First-principles data

* Ti3MoN2 (C2/m): rev-vdW-DF2 (remark: doubtful: it includes the strain energy of another functional's geometry) E$_{form}$ -1.20 eV per atom
* rhombohedral V$_{4}$Pt (No. 166), (10$\bar{1}$1) surface, d$_{slab}$ = 10.5 Å: PET-MAD-S 1.6 (machine-learned potential) γ$_{surf}$ 3.00 J/m2
* PtPbAsO6 (P312), neutral H interstitial, 27-atom cell, from the pure elements: GGA-PBEsol energy of formation -1.30 eV
* SiSn (P63mc), (11-20) surface, 4.2 Å film, hydrogen-capped: r2SCAN+rVV10 conduction band minimum below the vacuum level 2.65 eV
* monoclinic ordered Sc$_{0.5}$Ga$_{0.25}$Al$_{0.25}$N (No. 12): HISS calculated electronic band gap 2.96 eV
* tetragonal BaAu$_{3}$Si (No. 107), zinc atom occupying a gold lattice site (Zn$_{Au}$) (9-fold site), 1 of 15 replaced: GGA-PBEsol DOS near E$_{F}$ (about ±0.4 eV) 0.419 states/eV per atom
* trigonal In$_{3}$SeF$_{7}$ (No. 156): HSE06+D3 calculated minimum direct energy gap 4.027 eV
* 2H-VSe$_{2}$: HSE03 maximum local spin moment 1.339 μ_B
* tetragonal ScMnPt$_{2}$ (No. 139), (100) surface, d$_{slab}$ = 8.2 Å: r2SCAN+rVV10 (remark: doubtful: it includes the strain energy of another functional's geometry) γ$_{surf}$ 1.96 J/m2
* TaNbNiSi2 (Cm): RPA@r2SCAN Nb$_{2}$NiSi$_{2}$–Ta$_{2}$NiSi$_{2}$ mixing energy (Immm endmembers as reference) -8.321 meV/atom
* trigonal Ti$_{6}$Ta$_{2}$Mo (No. 147), (0001) surface, d$_{slab}$ = 5.6 Å: HSE electron work function 3.26 eV
* SnGe (R3m), neutral Sn vacancy (site 4 of 7), 42-atom cell, Sn-rich: rev-vdW-DF2 (remark: doubtful: it includes the strain energy of another functional's geometry) energy of formation 0.03 eV
* tetragonal rutile VO$_{2}$, (110) surface, d$_{slab}$ = 9.6 Å: vdW-DF2 DOS near E$_{F}$ (about ±0.2 eV) 0.379 states/eV per atom, spin polarization ratio near the Fermi energy 99.70 %, maximum local spin moment 1.562 μ_B
* tetragonal ordered Mg$_{1.5}$Zn$_{1.5}$BN$_{3}$ (No. 107): MACE-MPA-0 (machine-learned potential) highest Γ-point phonon frequency of the simulation cell 1733 cm⁻¹, Mg$_{3}$BN$_{3}$–Zn$_{3}$BN$_{3}$ mixing energy (P4/mmm endmembers as reference) -6.805 meV/atom
* rhombohedral Cs$_{2}$K$_{2}$HgSb$_{2}$ (No. 166), (11$\bar{2}$0) surface, d$_{slab}$ = 9.1 Å: HISS calculated minimum direct energy gap 1.043 eV
* cubic MgPtPdAl (No. 216), (110) surface, d$_{slab}$ = 13.1 Å: HISS electron work function 4.53 eV